First-principles data

ruthenium (Ru) (P6_3/mmc, No. 194), pair of substitutional titanium (replacing ruthenium) and interstitial oxygen atoms, 96-site supercell, 3.13 Å apart, sharing 2 host neighbours, O beside 4 Ru | DFT-r2SCAN | closest O-Ru contact 1.87 Å